| compound | case | functional | remark | a_iso(²⁷Al) [MHz] | ²⁷Al anisotropic hyperfine constant b (A∥ = a + 2b) [MHz] |
|---|---|---|---|---|---|
| corundum (alumina) | C_O–Ca_Al, charge 0, spin 1/2, about C1 symmetry, nucleus: Al with 6 O at 1.84 to 2.02 Å, 2.56 Å from the atom with the most spin | DD-PBE0 on HSE06 geometries | this charge is never the stable one; the isotropic part lacks core polarization | 17.4 | 1.33 |